PBE run on cubic GeC7 (P-43m), +0.5% biaxial strain in the (001) plane finished: mean electron mass = 0.43 electron masses
PBE run on Na2TaNbO6 (P4/m) (remark: doubtful) finished: mean electron mass = 0.43 electron masses
PBE+D3(BJ) run on orthorhombic LiCH3S3 (Pna21) (remark: doubtful) finished: mean electron mass = 6.59 electron masses
PBE run on tetragonal Cd2Cs2Cl3I3 (P-4m2) finished: mean electron mass = 0.15 electron masses
PBE run on monoclinic HfSnSi2O8 (C2), on the lattice of SnGeSi2O8 finished: mean electron mass = 0.73 electron masses
rev-vdW-DF2 run on moschelite (HgI), +1.5% uniaxial strain along [100] finished: mean electron mass = 0.18 electron masses
PBE run on α-Si3N4, +0.5% biaxial strain in the (0001) plane finished: mean electron mass = 0.72 electron masses [lab value: Si3N4 (amorphous): electron mass = 0.5 m_e (film, approximate value)]
GFN1-xTB (tight binding) run on rhombohedral Ge3Si (R3m) (remark: doubtful: the gap is so narrow that the bands may be inverted) finished: mean electron mass = 0.25 electron masses